Calculated properties

bare Co(0001), surface Co atom (bonded to 9 Co, and to O of the adsorbate; 0.1 Å above the adsorbate-free surface's top heavy atom) beside intact adsorbed H2O, coverage 1.19 per nm² by r²SCAN ΔSCF on r²SCAN+rVV10 geometries (remark: about the mean of a spin-split line) => XPS chemical shift of Co 2p3/2 from the substrate component -0.11 eV, Co 2p3/2 CLS in the initial-state approximation, relative to the substrate peak -0.17 eV, final-state contribution to the Co 2p3/2 core-level shift relative to the substrate peak 0.06 eV